Calculated properties

With r2SCAN meta-GGA, we obtain for Sc3ReC4 [Immm] a calculated band gap of 0.00 eV.
Calculations on Sr3LaCo3O9 [P-6m2] with r2SCAN+U yield a calculated band gap of 1.17 eV.
Calculations on Ca4YSbAs2 [I4/mcm] with DFT (PBE) yield a theoretical density of 3.88 g/cm3, an energy relative to competing phases of 65 meV per atom, an E_coh of 3.59 eV atom⁻¹ and a Fermi-level density of states of 0.57 per eV per atom.
With r2SCAN meta-GGA, we obtain for ScCoIr2B2 [Cmmm] a formation energy per atom of -0.65 eV atom⁻¹.
With a study of an altermagnet's splitting in HSE06 (with r2SCAN's k-mesh correction), we obtain for IrTcF8 [C2/c] a mean AM spin splitting at the HSE06 level of 0.021 eV.
With r2SCAN+U, we obtain for CuCrF6 [P-31c] a max. atomic moment of 2.18 μB and a magnetic polarization J of 0.14 T.
With r2SCAN meta-GGA, we obtain for Sc4OsSnBi2 [P4/mmm] a theoretical density of 8.33 g/cm3, an energy relative to competing phases of 232 meV per atom, an E_coh of 4.51 eV atom⁻¹ and a Fermi-level density of states of 0.41 per eV per atom.
Calculations on Ti7C4O6 [R-3m] with r2SCAN+rVV10 yield a K_0 of 103 GPa.